* the reaction CCHCHC* → CCHCC* + H* on Co(0001): harmonic transition-state theory on RPBE//rev-vdW-DF2 log10 of the forward rate coefficient in s⁻¹ at 200 °C -0.7, log10 of the forward rate coefficient in s⁻¹ at 300 °C 1.7, log10 of the forward rate coefficient in s⁻¹ at 400 °C 3.4, lg(k_rev/s⁻¹) at 300 °C, site-normalised, unit coverages 4.2
* CO2* → CO* + O* on the Si-terminated NiSi2(111) surface: harmonic transition-state theory on rev-vdW-DF2 (remark: this method missed its lab check on barriers) log10 of the forward rate coefficient in s⁻¹ at 200 °C 7.3, log10 of the forward rate coefficient in s⁻¹ at 300 °C 8.6, log10 of the forward rate coefficient in s⁻¹ at 400 °C 9.5, lg(k_rev/s⁻¹) at 300 °C, site-normalised, unit coverages 12.1, log10 of the reaction probability per incident gas molecule at 300 °C -6.0
* reaction Al(Me-amd)(CH3)* → Al(Me-amd)* + CH3* on Ni(111), Me-amd: N,N'-dimethylacetamidinate: harmonic transition-state theory on RPBE//rev-vdW-DF2 log10 of the forward rate coefficient in s⁻¹ at 200 °C 13.0, log10 of the forward rate coefficient in s⁻¹ at 300 °C 13.1, log10 of the forward rate coefficient in s⁻¹ at 400 °C 13.1, lg(k_rev/s⁻¹) at 300 °C, site-normalised, unit coverages 4.0
* step in which adsorbed CH3CCH2 and adsorbed O react to give adsorbed CH3CCH and adsorbed OH on W(110): harmonic transition-state theory on RPBE//rev-vdW-DF2 (remark: a lower path, on which other bonds change too, may exist) base-10 logarithm of the per-site forward rate constant in s⁻¹ at 200 °C and unit coverages 0.1, base-10 logarithm of the per-site forward rate constant in s⁻¹ at 300 °C and unit coverages 2.4, base-10 logarithm of the per-site forward rate constant in s⁻¹ at 400 °C and unit coverages 4.0, lg(k_rev/s⁻¹) at 300 °C, site-normalised, unit coverages 1.2
* elementary step COH(ads) → OH(ads) + C(ads) on tetragonal MoSi2(112) with Si termination: harmonic transition-state theory on rev-vdW-DF2 (remark: this method missed its lab check on barriers) log10 of the forward rate coefficient in s⁻¹ at 200 °C 1.6, log10 of the forward rate coefficient in s⁻¹ at 300 °C 3.6, log10 of the forward rate coefficient in s⁻¹ at 400 °C 4.9
* surface reaction CH3CHC(a) → CH2CHC(a) + H(a) on the Si termination of TiSi(210) (unit cell axes b < c < a): harmonic transition-state theory on optB88-vdW//rev-vdW-DF2 (remark: the same calculation in rev-vdW-DF2 missed its lab check on barriers) log10 of the forward rate coefficient in s⁻¹ at 200 °C 7.8, log10 of the forward rate coefficient in s⁻¹ at 300 °C 8.5, log10 of the forward rate coefficient in s⁻¹ at 400 °C 9.1, lg(k_rev/s⁻¹) at 300 °C, site-normalised, unit coverages 9.1
* Mo(HBr)N* → MoN* + HBr* on the Mo/N-terminated β-Mo2N(001) surface: harmonic transition-state theory on r2SCAN+rVV10//rev-vdW-DF2 (remark: the same calculation in rev-vdW-DF2 missed its lab check on barriers) log10 of the forward rate coefficient in s⁻¹ at 200 °C 9.7, log10 of the forward rate coefficient in s⁻¹ at 300 °C 10.1, log10 of the forward rate coefficient in s⁻¹ at 400 °C 10.5, lg(k_rev/s⁻¹) at 300 °C, site-normalised, unit coverages 12.4
* surface step cyclo[CH2CHCHCHCHCHCHCH]* → cyclo[CCHCH2CHCHCHCHCH]* + H* on the Al-terminated θ-CuAl2(001) surface: harmonic transition-state theory on optB88-vdW//rev-vdW-DF2 (remark: the same calculation in rev-vdW-DF2 missed its lab check on barriers; the surface itself rearranges) log10 of the forward rate coefficient in s⁻¹ at 200 °C -2.4, log10 of the forward rate coefficient in s⁻¹ at 300 °C 0.2, log10 of the forward rate coefficient in s⁻¹ at 400 °C 2.1, lg(k_rev/s⁻¹) at 300 °C, site-normalised, unit coverages 1.5
* CCHCHC(C)C(a) → CCHCHCC(a) + C(a) on the ruthenium (0001) surface: harmonic transition-state theory on r2SCAN+rVV10//rev-vdW-DF2 (remark: the same calculation in rev-vdW-DF2 missed its lab check on barriers) log10 of the forward rate coefficient in s⁻¹ at 200 °C 3.8, log10 of the forward rate coefficient in s⁻¹ at 300 °C 5.5, log10 of the forward rate coefficient in s⁻¹ at 400 °C 6.7, lg(k_rev/s⁻¹) at 300 °C, site-normalised, unit coverages 1.5
* detachment of CH3C(CH2)(CH3)N from the Mo adatom of Mo(CH3C(CH2)(CH3)N)* on Mo(321), with CH3C(CH2)(CH3)N remaining on the surface: harmonic transition-state theory on optB88-vdW//rev-vdW-DF2 (remark: the same calculation in rev-vdW-DF2 missed its lab check on barriers; an earlier saddle may be higher) log10 of the forward rate coefficient in s⁻¹ at 200 °C 5.7, log10 of the forward rate coefficient in s⁻¹ at 300 °C 7.1, log10 of the forward rate coefficient in s⁻¹ at 400 °C 8.1, lg(k_rev/s⁻¹) at 300 °C, site-normalised, unit coverages 5.5
* surface reaction NHNH_ads → NHN_ads + H_ads on single-crystal Rh(111): harmonic transition-state theory on rev-vdW-DF2 (remark: this method missed its lab check on barriers) log10 of the forward rate coefficient in s⁻¹ at 200 °C 5.8, log10 of the forward rate coefficient in s⁻¹ at 300 °C 7.1, log10 of the forward rate coefficient in s⁻¹ at 400 °C 8.0, lg(k_rev/s⁻¹) at 300 °C, site-normalised, unit coverages 4.3, log10 of the reaction probability per incident gas molecule at 300 °C 0.0
* the reaction AlHF2* → AlHF* + F* on Al-terminated Al3Ti(110): harmonic transition-state theory on rev-vdW-DF2 (remark: this method missed its lab check on barriers) log10 of the forward rate coefficient in s⁻¹ at 200 °C 6.7, log10 of the forward rate coefficient in s⁻¹ at 300 °C 7.8, log10 of the forward rate coefficient in s⁻¹ at 400 °C 8.6, lg(k_rev/s⁻¹) at 300 °C, site-normalised, unit coverages 11.5, log10 of the reaction probability per incident gas molecule at 300 °C 0.0
* AlHCl* → AlCl* + H* on Al/Ni-terminated NiAl(110): harmonic transition-state theory on RPBE//rev-vdW-DF2 log10 of the forward rate coefficient in s⁻¹ at 200 °C 12.6, log10 of the forward rate coefficient in s⁻¹ at 300 °C 12.7, log10 of the forward rate coefficient in s⁻¹ at 400 °C 12.8, lg(k_rev/s⁻¹) at 300 °C, site-normalised, unit coverages 11.3
* SiH3SiHSiH3* → SiH3SiH* + SiH3* step on Si-terminated RhSi(011), MnP prototype, with b < a < c: harmonic transition-state theory on optB88-vdW//rev-vdW-DF2 (remark: the same calculation in rev-vdW-DF2 missed its lab check on barriers; an adsorbate has partly split) log10 of the forward rate coefficient in s⁻¹ at 200 °C 8.8, log10 of the forward rate coefficient in s⁻¹ at 300 °C 9.7, log10 of the forward rate coefficient in s⁻¹ at 400 °C 10.3
* CH2N* → HCN* + H* on Al/Co-terminated CoAl(110): harmonic transition-state theory on RPBE//rev-vdW-DF2 (remark: may include the slab's own magnetism) log10 of the forward rate coefficient in s⁻¹ at 200 °C 5.7, log10 of the forward rate coefficient in s⁻¹ at 300 °C 7.0, log10 of the forward rate coefficient in s⁻¹ at 400 °C 8.0, lg(k_rev/s⁻¹) at 300 °C, site-normalised, unit coverages 3.2
* reaction Al(N(CH3)2)2* → Al(N(CH3)2)* + N(CH3)2* on Al-terminated Al3Ta(110): harmonic transition-state theory on optB88-vdW//rev-vdW-DF2 (remark: the same calculation in rev-vdW-DF2 missed its lab check on barriers) log10 of the forward rate coefficient in s⁻¹ at 200 °C 2.7, log10 of the forward rate coefficient in s⁻¹ at 300 °C 4.6, log10 of the forward rate coefficient in s⁻¹ at 400 °C 5.9, lg(k_rev/s⁻¹) at 300 °C, site-normalised, unit coverages 9.2